First-principles data

GGA-PBEsol gives tetragonal MgScCo$_4$B$_4$ in P4/mmm a density of states within about 0.4 eV of the Fermi energy of 0.431 states/eV per atom.
r²SCAN+rVV10 predicts that the point defect $\mathrm{Sb_{Se}}$ in 2Ha-tantalum diselenide (1 out of 16) (remark: doubtful: the cells may differ in a second way, such as a distortion that only some of them made, so their differences needn't come from the stated change) has a density of states within about 0.4 eV of the Fermi energy of 0.616 states/eV per atom.
r²SCAN predicts that the point defect $\mathrm{Mn_{Ge}}$ in β-molybdenum digermanide in I4/mmm (Mn doping level: 25%) has a density of states within about 0.4 eV of the Fermi energy of 0.514 states/eV per atom, a near-E$_F$ spin polarization of 51.98 %, a total magnetic moment per cell of 3.233 μ_B and a maximum site-projected spin moment of 3.761 μ_B.
GGA-PBEsol predicts that cubic NbNiSn in F$\bar{4}$3m has a density of states within about 0.4 eV of the Fermi energy of 1.183 states/eV per atom.
MS-PBEl predicts that the point defect $\mathrm{Ti_{Hf}}$ in hexagonal HfTa$_2$AlC$_2$ in P6$_3$/mmc (Ti doping level: 25%) has a density of states within about 0.4 eV of the Fermi energy of 0.275 states/eV per atom.
r²SCAN gives the point defect $\mathrm{V_{Ca}}^{×}$ in cubic CaPb$_3$ in Pm$\bar{3}$m (supercell size: 32 atoms) (remark: doubtful) a density of states within about 0.4 eV of the Fermi energy of 0.521 states/eV per atom.
HSE gives the point defect $\mathrm{Ga_{Sn}}$ in a sheet of HfMoSn$_2$Se$_8$ (1 out of 6) (remark: doubtful: the cells may differ in a second way, such as a distortion that only some of them made, so their differences needn't come from the stated change) a density of states within about 0.4 eV of the Fermi energy of 0.184 states/eV per atom.
r²SCAN gives the point defect $\mathrm{V_{Se}}^{×}$ (site 1 of 2) in orthorhombic ordered ScSe$_{0.75}$S$_{0.25}$ in Cmmm (supercell size: 32 atoms) a density of states within about 0.4 eV of the Fermi energy of 0.511 states/eV per atom.
MVS predicts that Mg3Hf2ZrNi3 in Amm2 has a density of states within about 0.4 eV of the Fermi energy of 0.750 states/eV per atom.
GGA-PBEsol gives tetragonal Sc$_4$Hf$_4$BiAs$_3$ in I4mm a density of states within about 0.4 eV of the Fermi energy of 0.772 states/eV per atom and an energy of mixing ΔE$_{mix}$ (reference states: ScHfBi and ScHfAs, both in space group P4/nmm) of 30.74 meV/atom.
LDA gives the point defect $\mathrm{Se_{P}}$ in rhombohedral Zr$_5$P$_2$S$_4$ in R$\bar{3}$m (1 out of 6) a density of states within about 0.4 eV of the Fermi energy of 0.368 states/eV per atom.
SG4 predicts that the point defect $\mathrm{V_{Mo}}^{×}$ (next to 4 Nb and 4 Ta) in orthorhombic ordered Ta$_{0.25}$Nb$_{0.75}$Mo in Pmmm (supercell size: 32 atoms) has a density of states within about 0.4 eV of the Fermi energy of 0.813 states/eV per atom.
HISS gives the point defect $\mathrm{Zn_{Ga}}$ (next to 1 N) in trigonal Ga$_2$Al$_6$N$_7$P in P3m1 (Zn doping level: 12.5%) a density of states within about 0.4 eV of the Fermi energy of 0.020 states/eV per atom.
WC gives NiAs-type ScTe in P63/mmc a density of states within about 0.4 eV of the Fermi energy of 0.794 states/eV per atom.
LDA predicts that the point defect $\mathrm{Fe_{Ru}}$ (site 3 of 3) in tetragonal Ru$_5$NiAl$_6$ in P4/mmm (1 out of 20) has a density of states within about 0.4 eV of the Fermi energy of 0.652 states/eV per atom, a near-E$_F$ spin polarization of -7.46 % and a maximum site-projected spin moment of 1.637 μ_B.
vdW-DF3-opt2 gives the point defect $\mathrm{Ca_{i}}^{×}$ in tetragonal Ca$_5$SbP$_2$ in I4/mcm (supercell size: 32 atoms) a density of states within about 0.4 eV of the Fermi energy of 0.265 states/eV per atom.
HSE gives the point defect $\mathrm{V_{Fe}}^{×}$ in tetragonal Ti$_4$FeZn in P4/mmm (supercell size: 24 atoms) a density of states within about 0.4 eV of the Fermi energy of 0.551 states/eV per atom.
r²SCAN predicts that orthorhombic Ba$_4$FeCuO$_4$F$_4$ in Cmmm has a density of states within about 0.4 eV of the Fermi energy of 0.067 states/eV per atom, a maximum site-projected spin moment of 3.112 μ_B and an energy of mixing ΔE$_{mix}$ (reference states: Ba$_2$CuO$_2$F$_2$ and Ba$_2$FeO$_2$F$_2$, both in space group I4/mmm) of -40.10 meV/atom.
r²SCAN+SOC predicts that hexagonal Ba$_2$AuCuAs$_2$ in P$\bar{6}$m2 has a density of states within about 0.4 eV of the Fermi energy of 0.129 states/eV per atom.
r²SCAN+rVV10 predicts that Pd substituting for Au (13-fold site) in Ni3Au4 in I4/mmm (1 in 20) has a density of states within about 0.4 eV of the Fermi energy of 0.775 states/eV per atom, a near-E$_F$ spin polarization of -61.63 %, a total magnetic moment per cell of 10.39 μ_B and a maximum site-projected spin moment of 0.801 μ_B.
r²SCAN predicts that the point defect $\mathrm{In_{Ge}}$ in hexagonal Mn$_3$Ge in P6$_3$/mmc (In doping level: 25%) has a density of states within about 0.4 eV of the Fermi energy of 0.750 states/eV per atom, a near-E$_F$ spin polarization of -42.89 %, a total magnetic moment per cell of 43.52 μ_B and a maximum site-projected spin moment of 3.730 μ_B.
HSE gives the point defect $\mathrm{V_{Ge}}^{×}$ (site 3 of 4) in orthorhombic ordered Hf$_{2.5}$Ti$_{2.5}$Ge$_3$ in Amm2 (supercell size: 32 atoms) a density of states within about 0.4 eV of the Fermi energy of 0.483 states/eV per atom.
HSE06+D3(BJ) gives Ni3GaTe2 in P63/mmc a density of states within about 0.4 eV of the Fermi energy of 0.425 states/eV per atom.
r²SCAN+SOC predicts that the point defect $\mathrm{W_{Ta}}$ (site 3 of 3) in rhombohedral Ta$_5$V$_2$C$_7$ in R$\bar{3}$m (W doping level: 6.67%) has a density of states within about 0.4 eV of the Fermi energy of 0.386 states/eV per atom.